Simulation summary

gaseous InMe3(NHMe2)⁺, doublet, cation of: (dimethylamine)trimethylindium by ωB97X-D3(BJ) => largest ∠C–In–N 102 deg